With rVV10, we obtain for Ti2CAs in R3m a N(E) within ~0.2 eV of EF of 0.661 states/eV per atom and an average Fermi velocity of 3.570 10⁵ m/s. Calculations on CrB-type SrSi with r2SCAN yield a N(E) within ~0.2 eV of EF of 0.304 states/eV per atom. With r2SCAN+SOC, we obtain for AuIn2 in Fm-3m (+0.8% uniaxial strain along [111]) a N(E) within ~0.2 eV of EF of 0.327 states/eV per atom, an average Fermi velocity of 11.48 10⁵ m/s, a strain energy Es of 0.041 meV per atom and a uniaxial normal stress (compression negative) of 0.228 GPa. Calculations on CuGe2Sb3 in Imm2 with HSE06 yield a N(E) within ~0.2 eV of EF of 0.085 states/eV per atom. Calculations on intermetallic LaFeCo2 in R-3m with PBEsol+SOC yield a N(E) within ~0.2 eV of EF of 1.193 states/eV per atom, a maximum local spin moment of 2.137 μB and a largest single-atom μ_orb (magnitude) of 0.054 μB. Calculations on intermetallic Sc4AuCu3 in P4/mmm (at the lattice parameters of Sc4AuZn3) with r2SCAN yield a N(E) within ~0.2 eV of EF of 0.668 states/eV per atom. Calculations on inverse Heusler Mn2RuSn with optB86b-vdW+SOC yield a N(E) within ~0.2 eV of EF of 1.161 states/eV per atom, a maximum local spin moment of 3.347 μB and a largest single-atom μ_orb (magnitude) of 0.043 μB. Calculations on the titanium molybdenum carbide TiMoC in Pmn21 with PBEsol yield a N(E) within ~0.2 eV of EF of 0.381 states/eV per atom, a Voigt–Reuss–Hill shear modulus of 125.2 GPa, a Hill Young's modulus EH of 321.0 GPa, a direction-averaged Drude plasma frequency of 1.902 eV, a ρ0λ averaged over transport directions of 38.07 10⁻¹⁶ Ω m² and a Poisson's ratio νH in the Hill approximation of 0.282.